Calculated properties

When neutral H(i) in CdZn3Te4 (space group No. 115) (pure-element reservoirs, 32-atom supercell) is calculated with HSE06 (remark: doubtful: it includes the strain energy of another functional's geometry), the E_form is 2.23 eV.
When neutral v(Pb) (next to 1 As and 5 I) in Pb4AsI5 (space group No. 2) (pure-element reservoirs, 30-atom supercell) is calculated with LDA (remark: doubtful: it includes the strain energy of another functional's geometry), the E_form is 2.43 eV.
We ran SCAN+rVV10 on neutral v(W) in Ti4WIn3 (space group No. 123) (pure-element reservoirs, 32-atom supercell) (remark: doubtful: it includes the strain energy of another functional's geometry) and found that its E_form is 2.07 eV.
When a neutral P interstitial in Ga4Al2P3As3 (space group Pm) (24-atom cell, from the pure elements) is calculated with LDA (remark: doubtful: it includes the strain energy of another functional's geometry), the E_form is 2.70 eV.
We ran PET-OMat-S (machine-learned potential) on neutral v(Sr) in SrMgCu2 (space group No. 194) (pure-element reservoirs, 32-atom supercell) and found that its E_form is 2.26 eV.
When a neutral F interstitial in HfTe2 (space group P-3m1) (under -2.4% of biaxial strain in the (0001) plane, 27-atom cell, Hf-rich) is calculated with rev-vdW-DF2, the E_form is -2.20 eV.
We ran r²SCAN on a neutral B-on-Al antisite (site 2 of 3) in Al3BN2P2 (space group P3m1) (32-atom cell, from the pure elements) and found that its E_form is 3.84 eV.
When neutral Cd(Sn) (site 1 of 2) in CdSnO2 (space group No. 25) (pure-element reservoirs, 24-atom supercell) is calculated with vdW-DF (remark: doubtful: a label or description may not fit the structure that was computed), the E_form is 1.00 eV.
When neutral v(Hf) (site 4 of 4) in Hf4NbC2N3 (space group No. 8) (pure-element reservoirs, 30-atom supercell) is calculated with PBEsol, the E_form is 4.21 eV.
We ran r²SCAN on neutral v(Si) (site 1 of 7) in Si13C (space group No. 44) (28-atom supercell, C-rich conditions) and found that its E_form is 2.48 eV.
When a neutral C interstitial in ThAsS (space group P4/nmm) (24-atom cell, from the pure elements) is calculated with SG4 (remark: doubtful), the E_form is 3.03 eV.
We ran MACE-MPA-0 (machine-learned potential) on a neutral Ba vacancy (3-fold site) in Ba2SrAg (space group R3m) (28-atom cell, from the pure elements) and found that its E_form is 0.92 eV.
When neutral v(Se) in NaHSe (sodium hydroselenide) (space group No. 40) (pure-element reservoirs, 24-atom supercell) is calculated with PBEsol, the E_form is 1.96 eV.
We ran PET-OMat-S (machine-learned potential) on a neutral Mg vacancy (next to 2 Ga and 10 Mg) in Mg14CrGa (space group P-6m2) (32-atom cell, from the pure elements) and found that its E_form is 0.82 eV.
We ran PBEsol on neutral v(In) (site 5 of 6) in In6Ga2P3As5 (space group No. 1) (pure-element reservoirs, 32-atom supercell) and found that its E_form is 3.44 eV.
When neutral v(C) in Zr3AlC (space group No. 63) (pure-element reservoirs, 30-atom supercell) is calculated with r²SCAN, the E_form is 2.83 eV.